Computed values

Ti2CN (space group I41/amd), Os on Ti's site, an ordered alloy / RPBE on r2SCAN geometries (remark: not checked against measurements) / solution energy (against bulk Os and bulk Ti): 4.39 eV